With AM05, we obtain for InCu$_2$Sb (P$\bar{6}$m2, No. 187) a Θ$_D$ (elastic) of 245.9 K.
With PBE+D3(BJ), we obtain for K$_6$Si$_2$O$_7$ (P2$_1$/c, No. 14) (remark: doubtful: it includes the strain energy of another functional's geometry) a ΔH$_f$ of -2.26 eV/atom.
Calculations on vanadium incorporated on the Ti sublattice in ordered Hf$_{0.5}$Ti$_{0.5}$B$_2$ (P6/mmm, No. 191) (sublattice concentration 1/4) with PBEsol yield an average DOS within approximately ±0.4 eV of the Fermi level of 0.176 states/eV per atom.
With PBE, we obtain for cubic SbNa$_3$ a calculated minimum direct band gap of 0.411 eV. Experiment gives SbNa3 (α, P63/mmc) a band gap of 1.1 eV.